| crystal | space group | functional | result |
|---|---|---|---|
| HfNbCu | P4/nmm | r²SCAN | wavelength (dip in reflectance) 430 nm; reflectance (dip in reflectance) 51 % |
| ZrIrIn | P-62m | r²SCAN | net spin moment (with spin-orbit coupling) 0.07 μB per formula unit |
| ScCrO4 | C2221 | r2SCAN+U | net magnetic moment 0.17 μB per atom |
| La2Cu3Zn | Fmmm | r²SCAN | field gradient Vzz (Zn) 7.60 ×10²¹ V/m²; field gradient's asymmetry (Zn) 0.09; quadrupole coupling size (Zn) 22.4 MHz; highest NQR line (Zn) 6.71 MHz |